Simulation summary

the formation of Rh(SiCl3)(CO)2 from RhCl(CO)2 and SiCl2 via gas-phase insertion was studied in ωB97X-D3(BJ), where its R_Rh–Cl (reacting bond in reactant 1) equals 2.24 Å, its first-reactant Mayer bond order for the Rh–Cl bond that undergoes reaction equals 0.84 and its Hirshfeld charge q_Rh in reactant 1 equals 0.27 e.